DFT results

ZnMnFeF6 [No. 12]
functional: GGA-PBE
ΔE_f: -2.17 eV atom⁻¹

ε-ferric oxyhydroxide
functional: r²SCAN
computed bandgap: 1.25 eV

CsPbLuF6 [P3m1]
functional: r²SCAN
ΔE_f: -3.39 eV atom⁻¹

Tl2CdSnTe4 [No. 121]
functional: r²SCAN
shear modulus: 12 GPa
modulus of elasticity in tension: 31 GPa

Cs2FeCrBr6 [No. 9]
functional: r2SCAN+U+rVV10
theoretical density: 4.57 g/cm3

magnesium antimonide (Mg3Sb2) [No. 115]
functional: BEEF-vdW
magnetization M: 0.00 μB per atom

CoCrS2 [R3m]
functional: r2SCAN+rVV10
magnetization M: 0.25 μB per atom

Cs2CoMn2S4 [No. 122]
functional: r²SCAN
cell volume per atom: 26.1 Å³/atom

PuPdSn [P-62m]
functional: GGA-PBE
ΔE_f: -0.60 eV atom⁻¹

FeAlO3 [No. 161]
functional: r2SCAN+U
highest magnetic moment on any atom: 3.92 Bohr magnetons
magnetisation μ_0M: 0.00 T
ferromagnetic stabilization energy relative to the lowest competing magnetic order: -138 meV per magnetic atom
observed: FeAlO3 (orthorhombic, Pna21): saturation moment per atom 0.08 μB (powder, approximate, spontaneous magnetization per Fe)

Ti4Cu2P3 [No. 38]
functional: r²SCAN
magnetization M: 0.00 μB per atom

C1b MnNiSb
functional: r²SCAN
theoretical density: 7.65 g/cm3
E_coh per atom: 3.86 eV atom⁻¹
DOS at E_F: 0.292 per eV per atom
observed: density 7530 kg/m³ (C1_b half-Heusler)

Hf5Si3 [P63/mcm], compare: mixture
functional: GGA-PBEsol
PBEsol equilibrium volume: 18.00 Å³/atom
E_form at the PBEsol level: -0.806 eV atom⁻¹
observed: formation enthalpy -559 kJ/mol (298 K)

Sc5NiSi4 [No. 15]
functional: GGA-PBE
ΔE_f: -0.76 eV atom⁻¹

ThUB8 [Cmmm]
functional: GGA-PBE
cell volume per atom: 10.3 Å³/atom

ordered PbBr1.25Cl0.75 [No. 6]
functional: G0W0 with spin-orbit coupling
computed bandgap: 4.27 eV